First-principles data

GGA-PBEsol predicts that Pb on Mg's site in MgO (space group Fm-3m) (neutral) has an isotropic on-site force constant of Pb of 15.6 eV/Å².